| crystal | space group | functional | result |
|---|---|---|---|
| tetragonal AlPt2ScSr | No. 119 | r2SCAN | theoretical E_gap with SO coupling 0.00 eV |
| Sr2BeZrS5 | Cmc21 | r2SCAN shifted to the HSE06 gap | n (E ∥ a, λ = 589 nm) 2.71; refractive index along the b axis at 589 nm 2.67; refractive index nc at 589 nm 2.51 |
| RbSO4F | P-1 | r2SCAN | bandgap pressure coefficient αP -9.6 meV/GPa; theoretical ∂Eg/∂(ln V) 0.17 eV; theoretical change in the smallest direct energy gap per unit volumetric strain 0.19 eV; hydrostatic bulk modulus 18.0 GPa |
| La3Fe2Cu2Si4 | Immm | r2SCAN | number of electrons in occupied 5d states per La atom 2.3; occupied La 5d band center relative to the Fermi level -2.44 eV; number of electrons in occupied 4f states per La atom 0.2; occupied La 4f band center relative to the Fermi level -1.85 eV; number of electrons in occupied 3d states per Fe atom 6.7; occupied Fe 3d band center relative to the Fermi level -2.53 eV |
| cubic TcCs2I6 | No. 225 | r2SCAN+rVV10 | energy separation to the next valence band of the same spin 0.00 eV |
| Ba3CeV2O9 | C2 | r2SCAN+U | net magnetic moment μ 0.00 Bohr magnetons per atom |
| trigonal La2GeAt2 | No. 164 | r2SCAN+rVV10 | electron effective mass for density of states calculations 1.3 m_e; effective density of states in the conduction band at room temperature 3.6e+19 per cm³; energy difference between the first and second conduction bands 1.63 eV; mh 1.2 m_e; mh* (DOS) 4.9 m_e; effective density of states for holes at room temperature 2.7e+20 per cm³ |
| monoclinic Ga2Rh4Y3 | No. 12 | r2SCAN | heat of formation -0.86 eV/atom |